Simulation summary

According to optB88-vdW//r2SCAN+rVV10, the reaction [C5H9O2]* + HfCp(NMe2)3 → NMe2* + [C5H9O2]Hf(C5H5)(NMe2)2* (HfCp(NMe2)3 = (cyclopentadienyl)tris(dimethylamido)hafnium) at a full inhibitor layer of pivalic acid (bound by tBuCOOH → C5H9O2* + ½ H2; 3.8 per nm²), less one molecule per cell, on clean (0001) facet of Ru (1.57 nm² cell) (remark: not checked against measurements; from a constrained structure, not a true saddle) has a transition-state energy referenced to the reactants at infinite separation of 1.88 eV and an activation energy from the adsorbed state of 2.84 eV.